DFT results

When CdPbSn2Te4 [P2/m] is calculated with DFT (PBEsol), the formation energy per atom is -0.29 eV per atom.
When AgScSe2 [I-42d, #122] is calculated with DFT (PBEsol), the formation energy per atom is -0.93 eV per atom.
When MgAg2SiTe4 [I-42m, #121] is calculated with MACE-MPA-0 (machine-learned potential), the formation energy per atom is -0.30 eV per atom.
When ScCdAlO4 [R3m, #160] is calculated with rVV10 (remark: doubtful: it includes the strain energy of another functional's geometry), the formation energy per atom is -2.77 eV per atom.
We ran HSE06 hybrid DFT on CdBiP [I2_12_12_1, #24] and found that its formation energy per atom is 0.01 eV per atom.
We ran PET-OMat-S (machine-learned potential) on TaNbW6 [Cmmm, #65] and found that its formation energy per atom is -0.06 eV per atom.
We ran PET-OMAD-S (machine-learned potential) on K2CdBrCl3 [Cm] and found that its formation energy per atom is -1.58 eV per atom.
We ran PET-OMat-S (machine-learned potential) on Cd3Zn3S4Te2 [P3m1, #156] and found that its formation energy per atom is -0.60 eV per atom.